Simulation summary

| Crystal | Case | Functional | Result |
|---|---|---|---|
| cyclo[C(CH2CH3)CH2CH2CHCH](ads) on Ni2Al3(10-11), Al-terminated | - | rev-vdW-DF2 | net Bader charge on the adsorbate -1.99 e; work function change on adsorption (one adsorbate per 1.21 nm²) 0.07 eV; highest harmonic wavenumber of the adsorbate 3003 cm-1 |
| N2H4 over fluorinated c-In2O3(111) (bixbyite, 3.4 F_br per nm²) | non-dissociative adsorption, θ = 0.56 nm⁻² | r²SCAN+rVV10 | net Bader charge on the adsorbate 0.16 e; vacuum level shift on adsorption -0.70 eV |
| H2 on Rh(111) with 7.9 preadsorbed NH per nm² | slab cell with a surface area of 1.01 nm² | rev-vdW-DF2 | net Bader charge on the adsorbate -0.02 e; work function change on adsorption 0.04 eV; highest harmonic wavenumber of the adsorbate 4190 cm-1 |
| Sn(NMe2)4 adsorbed on bare hexagonal La2O3(0001) | non-dissociative adsorption, θ = 0.83 nm⁻² | r²SCAN+rVV10 | net Bader charge on the adsorbate -0.09 e; vacuum level shift on adsorption -0.18 eV |